compound, space group, method, result
ullmannite-type IrBiTe, -, PET-OMAD-S (machine-learned potential), shear modulus (Hill average) 64.54 GPa; Young's modulus (Hill average) 163.0 GPa; elastic constant C11 215.0 GPa; elastic constant C12 64.54 GPa; elastic constant C44 58.26 GPa; Poisson's ratio (Hill average) 0.263
ordered Al0.25Ga0.75N, "P-43m, #215", r2SCAN meta-GGA, shear modulus (Hill average) 113.9 GPa; Young's modulus (Hill average) 286.6 GPa; highest zone-centre vibration of the computed cell 711.5 cm⁻¹; energy of mixing from GaN and AlN in the F-43m structure 1.003 meV/atom; Poisson's ratio (Hill average) 0.258; Vickers hardness (empirical estimate) 17.20 GPa